{"compound": "α-aluminium oxide", "space_group": "R-3c, no. 167", "system": "Ni_{i}, q = +3, S = 1/2, approximately Ci symmetry", "method": "DD-PBE0 on HSE06 geometries", "total aluminum spin population [electrons]": 0.00, "total nickel spin population [electrons]": 0.84, "total oxygen spin population [electrons]": 0.16}
{"compound": "wurtzite aluminium nitride", "space_group": "P6_3mc, no. 186", "system": "(C_{N}–Ge_{Al}) defect complex, Q = -1, S = 1/2, point group ~Cs", "method": "HSE06", "remark": "this charge is never the stable one", "total aluminum spin population [electrons]": 0.18, "total carbon spin population [electrons]": 0.00, "total germanium spin population [electrons]": 0.29, "total nitrogen spin population [electrons]": 0.53}